| compound | space group | case | theory | remark | result |
|---|---|---|---|---|---|
| cubic ordered Ge0.5Sn0.5O2 | F-43m | - | BLYP | doubtful | hole mass (harmonic mean over directions) 2.662 m_e |
| orthorhombic ordered Ga0.4Al0.6Sb | Imm2 | biaxial ε_∥ = -1.5%, (100) plane | GGA-PBEsol | - | hole mass (harmonic mean over directions) 0.135 m_e; energy relative to the unstrained cell 4.585 meV/atom; mean in-plane stress, positive in tension -1.670 GPa |
| MgTiO3 | R3m | - | LDA (VWN) | - | hole mass (harmonic mean over directions) 1.466 m_e |
| ordered Ga2Se1.5Te1.5 | - | 2D sheet | r²SCAN | - | hole mass (harmonic mean over directions) 0.206 m_e |
| rhombohedral ordered Cd0.5Zn0.5Sn0.5Ge0.5O3 | R3 | - | GGA-PBE | - | hole mass (harmonic mean over directions) 2.463 m_e |
| monoclinic silica | C2/c | - | GGA-PBEsol | doubtful | hole mass (harmonic mean over directions) 2.521 m_e |
| monoclinic Ag1 As1 Hg1 S3 | Cc | - | PBE+D3(BJ) | doubtful | hole mass (harmonic mean over directions) 1.138 m_e |
| Bi2Te2Se | - | sheet, +2% biaxial strain in its plane | DFT-LDA | - | hole mass (harmonic mean over directions) 0.554 m_e |